Calculated properties

We ran TASK on a TlHBr2(100) slab (No. 140) (slab thickness = 7.3 Å) and found that its conduction band minimum below the vacuum level is 1.74 eV.

We ran r2SCAN+D4 on a CaAl2Te4(100) slab (No. 125) (slab thickness = 8.0 Å) and found that its conduction band minimum below the vacuum level is 3.59 eV.

We ran r2SCAN+rVV10 on a free-standing 2D crystal of PbSnS2 (No. 14) (3 monolayers) and found that its conduction band minimum below the vacuum level is 3.07 eV.

When a MgGa2SiN4(100) slab (No. 121) (slab thickness = 9.1 Å) is calculated with r2SCAN meta-GGA, the conduction band minimum below the vacuum level is 5.70 eV.

When the (110) surface of Zn2SnO4 (Cmmm) (4.8 Å film) is calculated with SCAN+rVV10, the conduction band minimum below the vacuum level is 4.23 eV. In the lab, Zn2SnO4 (Fd-3m) shows an electron affinity of 4.1 eV.